Formula	Space group	System	Functional	D(E) averaged from about 0.4 eV below to about 0.4 eV above E_F [states/eV per atom]
B2 PdCu	Pm-3m, No. 221	-	LDA (VWN)	1.188
B1 zinc monoselenide	-	-	r2SCAN+D3(BJ)	0.286
tetragonal Ta4WRu	P4/mmm, No. 123	-	DFT-r2SCAN	0.519
monoclinic Hf2ZrTiN2	Pm, No. 6	1/1 superlattice	DFT-HSE06	0.523
rhombohedral Hf2CSe	R3m, No. 160	-	MVS	0.137
trigonal Au2In2Bi	P-3m1, No. 164	-	DFT-PBEsol	0.407
orthorhombic ZrTiSiGe	Pmmm, No. 47	1/1 superlattice	DFT-PBEsol	0.579
orthorhombic tin antimonide	Pmna, No. 53	2/2 superlattice	DFT-PBEsol	0.475